rock-salt GaTe (Fm-3m), (110) surface, 10.2 Å film
functional: DFT (r2SCAN)
work function: 4.68 eV

Rh<sub>4</sub>ZrSc<sub>5</sub> (P4/mmm), (110) slab, film 9.0 angstroms in thickness
functional: hybrid DFT (HSE06)
work function: 3.83 eV

CrNiP (Pnma), (001) surface, 6.7 Å film
functional: DFT (r2SCAN)
remark: not the ground state; doubtful
work function: 4.20 eV

RuCeAsO (P4/nmm), (100) slab, film 4.1 angstroms in thickness
functional: DFT (PBEsol)
work function: 4.30 eV